Simulation summary

We ran r²SCAN+D3(BJ) on hafnium zirconium tungsten oxide (HfZrW4O16) (C2/m) (remark: doubtful: it includes the strain energy of another functional's geometry) and found that its energy of mixing from ZrW2O8 and HfW2O8 in the C2/m structure is 0.105 meV/atom.